Computed values

Hf4S3Se3Te2 in Cm, No. 8, selenium-site chlorine (site 2 of 3), 1-in-6 replacement
functional: rVV10
average DOS within approximately ±0.4 eV of the Fermi level: 0.287 states/eV per atom

Y2TeSe in P63/mmc, I substituting for Se, 1 in 8
functional: DFT-PBEsol
average DOS within approximately ±0.4 eV of the Fermi level: 0.403 states/eV per atom

indium monotelluride in Fm-3m, No. 225, indium-site tungsten, 1-in-16 replacement
functional: MS1
average DOS within approximately ±0.4 eV of the Fermi level: 0.413 states/eV per atom

inverse perovskite Yb3PbO
functional: optB86b-vdW
average DOS within approximately ±0.4 eV of the Fermi level: 0.058 states/eV per atom